Mg6TiO8 [Fm-3m, No. 225], under uniaxial strain of +2% in the [001] direction; CAM-B3LYP; calculated band gap 8.75 eV
YbPt5 [Cm, No. 8], (001) plane strained biaxially by +2%, remaining dimensions unchanged; HSE06 hybrid DFT; calculated band gap 0.00 eV
Ag2Te2Se [C2/m, No. 12], biaxially strained by -1.5% in the (001) plane; M11-L; calculated band gap 0.00 eV
ScInS2 [R3m, No. 160], at 3 GPa; M06-SX; calculated band gap 0.87 eV
Nb4W2CoCu [R-3m, No. 166]; HISS; calculated band gap 0.00 eV
Co5Ni [Cmmm, No. 65], under uniaxial strain of +1.6% in the [100] direction; HSEsol; calculated band gap 0.00 eV
ordered PbS0.4Se0.2Te0.4 [I4mm, No. 107], (110) plane strained biaxially by +3%, remaining dimensions unchanged; HSE06 hybrid DFT; calculated band gap 1.16 eV
Ag2FeCuAs2O8 [P-4, No. 81]; OFR2; calculated band gap 0.00 eV